formula & space group & case & functional & remark & result \\
\hline
In3GaP3Sb & R3m & +1.5% uniaxial strain along [1-100] & DFT (r2SCAN) & - & average lateral strain -0.378 % \\
Pb5Ge4Si3 & P3m1 & on the lattice of Sn5Ge4Si3 & vdW-DF-cx & - & density of electronic states g(E) within roughly 0.4 eV on either side of the Fermi level 0.254 states/eV per atom \\
CdGaAsS & R3m & - & evGW0@PBEsol & - & computed bandgap energy 1.41 eV \\
Cs1 Li1 Mn1 Te2 & I$\bar{4}$m2 & -0.8% (001) biaxial strain & LAK & not the ground state & maximum local spin moment 4.410 Bohr magnetons \\
Al1 F1 Se1 & C2/m & - & SevenNet-l3i5+D3(BJ) (machine-learned potential) & - & mean atomic volume 17.9 Å^3/atom \\
CsHS & P21/m & - & DFT (r2SCAN) & - & static dielectric constant ε$_{0}$ 6.5 \\
Au1 Ca2 Mg3 & R$\bar{3}$m & - & SevenNet-l3i5 (machine-learned potential) & - & elastic stiffness c44 13.64 GPa; ν$_{VRH}$ 0.338; speed of sound (longitudinal, polycrystalline) 3.780 km s⁻¹; v$_{t}$ (polycrystal) 1.868 km s⁻¹; elastic Debye temperature θ$_{D}$ 212.4 K \\
Co3 Ru1 & R$\bar{3}$m & - & hybrid DFT (HSE06) & - & density of electronic states g(E) within roughly 0.2 eV on either side of the Fermi level 0.414 states/eV per atom; spin polarization near the Fermi level -37.31 %; maximum local spin moment 2.075 Bohr magnetons \\
Ag1 Al1 Se8 Tl4 & P$\bar{4}$2m & keeping the AgIn$_{4}$AlSe$_{8}$ lattice & CAM-B3LYP & - & computed min. direct gap 3.135 eV \\
Cu3Te & Pm-3m & - & DFT (LDA) & - & density of electronic states g(E) within roughly 0.2 eV on either side of the Fermi level 0.212 states/eV per atom; ⟨v$_{F}$⟩ 9.543 10⁵ m/s \\
Nb1 Ni1 Rh1 & I4mm & - & DFT (PBEsol) & - & mean atomic volume 13.9 Å^3/atom \\
L12 Fe$_{3}$Pt & Pm$\bar{3}$m & +3% equibiaxial strain in (111), other strain components zero & DFT (LDA) & doubtful & elastic strain energy 42.63 meV/atom; mean in-plane stress σ$_{∥}$ (positive = tensile) 9.620 GPa \\